First-principles data

ScTiN2 (P4/mmm) | SevenNet-0 (machine-learned potential) | highest zone-centre vibration of the computed cell: 523.9 cm⁻¹ | energy of mixing from ScN and TiN in the Fm-3m structure: 24.86 meV/atom
cubic Sc4As3P (Pm-3m, #221) | DFT (r2SCAN) | highest zone-centre vibration of the computed cell: 263.4 cm⁻¹ | energy of mixing from ScAs and ScP in the Fm-3m structure: 8.027 meV/atom
tetragonal Si2GeC (P-4m2, #115) | PET-MAD-S 1.6 (machine-learned potential) | highest zone-centre vibration of the computed cell: 648.8 cm⁻¹
rhombohedral NaLiTa2O6 (R3, #146) | r2SCAN+D3(BJ) | highest zone-centre vibration of the computed cell: 804.5 cm⁻¹
orthorhombic tantalum monophosphide (Fdd2, #43) | DFT (PBE) | highest zone-centre vibration of the computed cell: 406.7 cm⁻¹
triclinic AlIn3Se4 (P1, #1) | r2SCAN+D3(BJ) | highest zone-centre vibration of the computed cell: 329.5 cm⁻¹
rhombohedral NaLiNb2O6 (R3, #146) | DFT (PBEsol) | highest zone-centre vibration of the computed cell: 893.1 cm⁻¹ | energy of mixing from LiNbO3 and NaNbO3 in the R3c structure: 16.64 meV/atom
orthorhombic InAuSn8 (C222, #21) | SevenNet-0 (machine-learned potential) (remark: doubtful: it relaxed to a cell whose proportions differ from the given one's by over 8%) | highest zone-centre vibration of the computed cell: 111.7 cm⁻¹
orthorhombic Al2InGaTe4 (I222, #23) | DFT (PBE) | highest zone-centre vibration of the computed cell: 300.9 cm⁻¹
hexagonal DyLaRu6B3C (P-6m2, #187) | MACE-MPA-0 (machine-learned potential) | highest zone-centre vibration of the computed cell: 621.9 cm⁻¹
MoO3 (P4/nmm) | DFT (PBE) | highest zone-centre vibration of the computed cell: 957.4 cm⁻¹
zinc blende aluminium arsenide | vdW-DF-C09 | highest zone-centre vibration of the computed cell: 385.1 cm⁻¹
cubic SiGe7 (P-43m, #215) | Tersoff (force field) | highest zone-centre vibration of the computed cell: 411.3 cm⁻¹ | energy of mixing from Si and Ge in the Fd-3m structure: 3.595 meV/atom
cubic Zn4Te3S (P-43m, #215) | DFT (PBEsol) | highest zone-centre vibration of the computed cell: 261.1 cm⁻¹
orthorhombic Cs3Cu2AuZr3N6 (C222, #21) | MACE-MPA-0 (machine-learned potential) | highest zone-centre vibration of the computed cell: 549.6 cm⁻¹
tetragonal lithium indium ditelluride (I4/mcm, #140) | PET-MAD-S 1.6 (machine-learned potential) | highest zone-centre vibration of the computed cell: 191.6 cm⁻¹
tetragonal LiAgS (P4_2/mmc, #131) | DFT (r2SCAN) | highest zone-centre vibration of the computed cell: 368.3 cm⁻¹
cubic In4AsP3 (P-43m, #215) | MACE-MPA-0 (machine-learned potential) | highest zone-centre vibration of the computed cell: 305.7 cm⁻¹ | energy of mixing from InAs and InP in the F-43m structure: 0.392 meV/atom
tetragonal niobium tetratelluride (P4/mcc, #124) | DFT (PBEsol) | highest zone-centre vibration of the computed cell: 227.1 cm⁻¹
hexagonal YInH6O6 (P-6, #174) | DFT (PBEsol) | highest zone-centre vibration of the computed cell: 3637 cm⁻¹
TeMoO6 (P4cc) | SevenNet-l3i5 (machine-learned potential) | highest zone-centre vibration of the computed cell: 1015 cm⁻¹
tetragonal Na2Ga3 (I4/mmm, #139) | DFT-LDA | highest zone-centre vibration of the computed cell: 325.7 cm⁻¹
cubic SnPb3S4 (Pm-3m, #221) | DFT (PBE) | highest zone-centre vibration of the computed cell: 119.6 cm⁻¹
alpha-cristobalite-like carbon dioxide | DFT (r2SCAN) | highest zone-centre vibration of the computed cell: 1265 cm⁻¹
cubic Si7Ge (P-43m, #215) | GFN1-xTB (tight binding) | highest zone-centre vibration of the computed cell: 438.3 cm⁻¹ | energy of mixing from Si and Ge in the Fd-3m structure: -53.64 meV/atom
rock salt zinc monosulfide (Fm-3m, #225) | PET-OMat-S (machine-learned potential) | highest zone-centre vibration of the computed cell: 260.3 cm⁻¹
ferroelectric lithium metatantalate | DFT (PBE) | highest zone-centre vibration of the computed cell: 883.5 cm⁻¹
tetragonal CdHgTe2 (P-4m2, #115) | PET-OMAD-S (machine-learned potential) | highest zone-centre vibration of the computed cell: 146.1 cm⁻¹ | energy of mixing from HgTe and CdTe in the F-43m structure: 3.392 meV/atom
SrCaTiSnO6 (Pmmm) | MACE-MPA-0+D3(BJ) (machine-learned potential) | highest zone-centre vibration of the computed cell: 806.6 cm⁻¹
tetragonal HfZrPbSiO8 (I-4m2, #119) | MACE-MPA-0+D3(BJ) (machine-learned potential) | highest zone-centre vibration of the computed cell: 906.7 cm⁻¹
monoclinic HfSnS4 (P2/m, #10) | PET-OMat-S+D3(BJ) (machine-learned potential) | highest zone-centre vibration of the computed cell: 327.1 cm⁻¹ | energy of mixing from HfS2 and SnS2 in the P-3m1 structure: 55.75 meV/atom
tetragonal Cs2SnBrClI4 (I4mm, #107) | DFT (PBE) | highest zone-centre vibration of the computed cell: 243.6 cm⁻¹ | energy of mixing from Cs2SnBr2I4 and Cs2SnCl2I4 in the I4/mmm structure: 0.008 meV/atom